Simulation summary

According to r²SCAN, P trapped at a vacancy of C in tantalum carbide in Fm-3m, no. 225 (P coordinated by 6 Ta) has an energy quantum of the softest of the three localised phosphorus vibrations with the host held fixed of 55 meV, a second-lowest of the three local vibrational mode energies of P (host atoms fixed) of 55 meV and an energy of the highest of the three local vibrational modes of P in a frozen host lattice of 55 meV.
According to r²SCAN, P trapped at a vacancy of N in ZrN in Fm-3m (P next to 6 Zr) has an energy quantum of the softest of the three localised phosphorus vibrations with the host held fixed of 58 meV, a second-lowest of the three local vibrational mode energies of P (host atoms fixed) of 58 meV and an energy of the highest of the three local vibrational modes of P in a frozen host lattice of 58 meV.